HSE06 gives Zn$_4$SSe$_3$ [Pm, #6] a density of 4.933 g/cm³ and a mean distance to the nearest neighbour of 2.410 Å. r²SCAN predicts that Zr$_4$Co$_4$AlSn [C2/m, #12] has a density of 7.542 g/cm³, a mean distance to the nearest neighbour of 2.515 Å, a lattice constant a of 8.586 Å, a lattice constant b of 5.259 Å, a lattice constant c of 8.250 Å and a β of the conventional cell of 118.1 °. PBEsol predicts that Li$_2$GeBr$_4$ [I4/mmm, #139] has a density of 3.364 g/cm³, a mean distance to the nearest neighbour of 2.528 Å, a lattice constant a of 5.383 Å, a lattice constant c of 13.84 Å and a mean distance from the Li site to its 9 nearest neighbours of 3.419 Å. r²SCAN gives Sc4IrAg2Zn [R-3m] a density of 7.264 g/cm³, a mean distance to the nearest neighbour of 2.826 Å, a lattice constant a of 4.727 Å, a lattice constant c of 23.14 Å and a mean distance from the Ag site to its 14 nearest neighbours of 3.090 Å. r2SCAN+D3(BJ) gives MgAl$_2$PbO$_6$ [P$\bar{3}$m1, #164] a density of 5.596 g/cm³, a mean distance to the nearest neighbour of 1.915 Å, a lattice constant a of 3.146 Å and a mean distance from the Pb site to its 6 nearest neighbours of 2.156 Å. r²SCAN predicts that In$_3$AlAs$_3$P [P3m1, #156] has a density of 4.947 g/cm³, a mean distance to the nearest neighbour of 2.543 Å, a lattice constant a of 4.194 Å, a lattice constant c of 13.82 Å and a mean distance from the As site to its first shell of neighbours of 2.573 Å. r²SCAN predicts that PbSi$_5$ [Fmm2, #42] has a density of 3.989 g/cm³, a mean distance to the nearest neighbour of 2.406 Å, a lattice constant a of 3.978 Å, a lattice constant b of 9.622 Å, a lattice constant c of 30.25 Å and a mean distance from the Pb site to its 4 nearest neighbours of 2.651 Å. PBEsol gives Fe6Pd5Ni [Immm] a density of 10.00 g/cm³, a mean distance to the nearest neighbour of 2.586 Å, a lattice constant a of 3.714 Å, a lattice constant b of 7.414 Å, a lattice constant c of 11.17 Å and a mean distance from the Pd site to its 12 nearest neighbours of 2.634 Å.